Calculations on the Be-S pair (Be_Ga–S_O) in β-Ga₂O₃ (C2/m, No. 12) (charge 0, spin 1/2, on the Ga site with 4 O at a mean 1.84 Å and the O site with 3 Ga at a mean 1.91 Å, about Cs symmetry) with DD-PBE0 on HSE06 geometries (remark: this charge is never the stable one) yield a N↑ − N↓ summed over all Be atoms of 0.01 electrons, a N↑ − N↓ summed over all Ga atoms of 0.00 electrons, a N↑ − N↓ summed over all O atoms of 0.25 electrons and a N↑ − N↓ summed over all S atoms of 0.74 electrons.